First-principles data

DFT-PBEsol predicts that Cl on the Si site at the (110) twin boundary in MnP-type NiSi (1.47 solute atoms per nm²) (remark: not checked against measurements) has a ΔE_seg, most stable site, referenced to the like site in bulk NiSi (negative for binding) of -0.41 eV.